At the LAK on r2SCAN geometries level, a Zn atom (neighbours O at 1.94, 2.07 and 2.08 Å; nearest metal In at 2.82 Å; 1.66 Å from the defect) with the most spin in its sphere at an O vacancy with one H 3.0 Å away (charge 0; as H on metal; the missing O was bonded to 1 In, 1 Ga and 1 Zn; the metals nearest to the vacant site are Zn at 1.7 Å, In at 2.1 Å, Ga at 2.5 Å, Zn at 3.2 Å and Zn at 3.5 Å) in amorphous InGaZnO4 (cooled at 270 K/ps) (remark: a learned potential made the glass; this form is never the stable one in HSE06) shows a net s spin on the atom (in its PAW sphere) of 0.093 electrons, a net p spin on the atom (in its PAW sphere) of 0.065 electrons and a net d spin on the atom (in its PAW sphere) of -0.002 electrons.